First-principles data

formula, case, theory, remark, result
"Si(100)-(2×1), with one H on each dimer atom", "Cl atom (in Cl2HSi; bonded to Si; one of 2 alike) of the adsorbed product of the step Si-H* + SiHCl3 → Si-SiHCl2* + HCl, coverage 0.85 per nm²", PBEsol ΔSCF on r²SCAN+rVV10 geometries, not checked against measurements; the product may have lower forms, core-level Cl 2p3/2 binding-energy shift (relative to Cl bonded to Si in gaseous SiHCl3) -2.19 eV
"bare NiSi(010), in the setting Pnma, whose b is the shortest axis", "Cl atom (bonded to Mo, and to Ni of the surface) of intact adsorbed MoOCl4, coverage 0.89 per nm²", r²SCAN ΔSCF on r²SCAN+rVV10 geometries, "not checked against measurements; the thin slab distorts; the surface is metastable, as it has a lower form; at best metastable, as a reacted form is lower", "core-level Cl 2p3/2 binding-energy shift (relative to Cl bonded to Mo in gaseous MoOCl4, after adding the adsorbate-free surface's work function) -2.76 eV; initial-state part of the Cl 2p3/2 shift (relative to Cl bonded to Mo in gaseous MoOCl4, after adding the adsorbate-free surface's work function) -0.45 eV; final-state (screening) part of the Cl 2p3/2 shift (relative to Cl bonded to Mo in gaseous MoOCl4, after adding the adsorbate-free surface's work function) -2.31 eV"